First-principles data

compound & symmetry & functional & result \\
\hline
ordered Hg$_{0.2}$Zn$_{0.8}$Se$_{0.6}$S$_{0.2}$Te$_{0.2}$ & Pm, monoclinic & GGA-PBEsol & average distance between Se and its 4 nearest neighbours 2.473 angstrom; average distance between S and its 4 nearest neighbours 2.397 angstrom \\
Ag4In4Te7Se & P1 & r²SCAN & average distance between Se and its 4 nearest neighbours 2.663 angstrom \\
ordered HgSe$_{0.375}$S$_{0.125}$Te$_{0.5}$ & C2, monoclinic & r²SCAN & average distance between Se and its 4 nearest neighbours 2.694 angstrom; average distance between S and its 4 nearest neighbours 2.602 angstrom \\